{"compound": "bare Ru(0001)", "system": "surface Ru atom (bonded to 9 Ru, and to O of the adsorbate; 0.1 Å above the adsorbate-free surface's top heavy atom; one of 3 alike) beside intact adsorbed Ti(OiPr)4, coverage 0.63 per nm²", "method": "PBEsol ΔSCF on r²SCAN+rVV10 geometries", "remark": "its lab check passed, but had no case like this", "core-level Ru 3d5/2 binding energy (from the Fermi level, calibrated to one measured line) [eV]": 279.85, "core-level Ru 3d5/2 binding-energy shift (relative to the substrate's own line) [eV]": -0.14}
{"compound": "(111) surface of platinum with 25% of its fcc hollows occupied by oxygen in a 2×2 superstructure", "system": "Ru atom (in C10H9Ru; bonded to 10 C, and to Pt of the surface) of the adsorbed product of the step RuCp2 → C10H9Ru* + H* (RuCp2 dissociates at a C-H bond of a ring), surface coverage 0.94 nm⁻²", "method": "r²SCAN ΔSCF on r²SCAN+rVV10 geometries", "remark": "its lab check passed, but had no case like this; the program warned about the relaxation's electronic state; its calibration, in a metal, may not carry over; the product may have lower forms; less sure for a transition metal in a compound", "core-level Ru 3d5/2 binding energy (from the Fermi level, calibrated to one measured line) [eV]": 280.52}